When Mn3Pd (No. 166) is calculated with r2SCAN, the atomic volume is 15 Å3/atom.